Computed values

formula; space group; functional; result
Y2Cu2Si3; Cmcm; DFT-r2SCAN; "mean Bader atomic volume of yttrium 15.0 Å^3; mean Bader atomic volume of copper 14.5 Å^3; mean Bader atomic volume of silicon 20.4 Å^3"
tetragonal Fe4Ni15Sn; P4/mmm, no. 123; DFT-r2SCAN; "ρλ product along the least favorable axis 20.3 ×10⁻¹⁶ Ω m²; degree of spin polarization of the current 73 %"
tetragonal Y5Ni2Pd; I4/mcm, no. 140; DFT-r2SCAN; "Drude plasma frequency 2.06 eV; root-mean-square Fermi velocity 2.08 ×10⁵ m/s; product of resistivity and mean free path 26.1 ×10⁻¹⁶ Ω m²; minimum plasma frequency 2.05 eV; ħω_p (max) 2.08 eV; ρλ along the most favorable axis 26.1 ×10⁻¹⁶ Ω m²"
FePTe; P21/c; DFT-r2SCAN; "Fe–P nearest-neighbor distance 2.21 Å; Fe–Te nearest-neighbor distance 2.56 Å"
monoclinic Li2HgS2; C2/m, no. 12; DFT-r2SCAN; "Hg–S nearest-neighbor distance 2.31 Å; Li–S nearest-neighbor distance 2.42 Å"
tetragonal Ba2SeF2; I4/mmm, no. 139; r²SCAN+rVV10; "ΔE_hull 15 meV per atom; cohesive energy per atom 5.26 eV per atom; density 5.42 g/cm^3"
orthorhombic CrSeI; Cmcm, no. 63; r²SCAN+rVV10; "Vzz at the Cr nucleus 1.87 ×10²¹ V/m²; EFG asymmetry (Cr) 0.55; magnitude of the Cr quadrupole coupling constant 6.79 MHz; highest zero-field quadrupole resonance frequency of the Cr nuclei 3.56 MHz; Vzz at the Se nucleus -3.97 ×10²¹ V/m²; EFG asymmetry (Se) 0.92"
tetragonal Sr2PdZn3Ga4; P-4m2, no. 115; DFT-r2SCAN; E_form -0.47 eV per atom
tetragonal Fe4Rh3Pd; P4/mmm, no. 123; DFT-r2SCAN; "saturation magnetisation μ_0M_s 1.78 T; spin polarization at the Fermi level -78 %"
Mg2Pd3As2; C2/m; DFT-r2SCAN; "L* value 75; color coordinate a* -1; CIELAB b* 6; metric chroma C*ab 6"
monoclinic Ba3Ce2PaP6; C2/m, no. 12; r²SCAN+rVV10; "site-projected magnetic moment of Ce 0.59 Bohr magnetons; site-projected magnetic moment of Pa -0.03 Bohr magnetons"
RbLiTiS3; C2/c; DFT-r2SCAN; "per-atom electron population of the occupied Rb(4p) states 6.0; rubidium 4p band centre (filled states only, valence band top at zero) -10.03 eV; per-atom electron population of the occupied Ti(3d) states 2.6; per-atom electron population of the occupied S(3p) states 4.9; sulfur 3p band centre (filled states only, valence band top at zero) -1.92 eV"